With r2SCAN, we obtain for Ga2NiMg2 (space group C2/m, no. 12) a CIELAB lightness L* of 80, an a* coordinate in CIELAB color space of 4, a CIE b* of 2 and a metric chroma C*_ab of 5. Calculations on AuRh2Ba5 (space group I4/mcm, no. 140) with r2SCAN yield a CIELAB lightness L* of 77, an a* coordinate in CIELAB color space of 1, a CIE b* of -1 and a metric chroma C*_ab of 2. Calculations on Ti2Pd9Sn (space group P4/mmm) with r2SCAN yield a CIELAB lightness L* of 85, an a* coordinate in CIELAB color space of -1, a CIE b* of 3 and a metric chroma C*_ab of 3. Calculations on Ga2AgY (space group Cmcm, no. 63) with r2SCAN yield a CIELAB lightness L* of 80, an a* coordinate in CIELAB color space of -3, a CIE b* of 4 and a metric chroma C*_ab of 5. Calculations on Cr3Si-type V3As with r2SCAN yield a CIELAB lightness L* of 83, an a* coordinate in CIELAB color space of 1, a CIE b* of 1 and a metric chroma C*_ab of 2. Calculations on WTi2 (space group P-3m1, no. 164) with r2SCAN yield a CIELAB lightness L* of 75, an a* coordinate in CIELAB color space of 4, a CIE b* of 4 and a metric chroma C*_ab of 5. With r2SCAN, we obtain for AlMnTi2 (space group P4/mmm, no. 123) a CIELAB lightness L* of 81, an a* coordinate in CIELAB color space of -1, a CIE b* of -3 and a metric chroma C*_ab of 3. With r2SCAN, we obtain for ZnRh2Zr3 (space group P4/mmm, no. 123) a CIELAB lightness L* of 80, an a* coordinate in CIELAB color space of -1, a CIE b* of 14 and a metric chroma C*_ab of 14.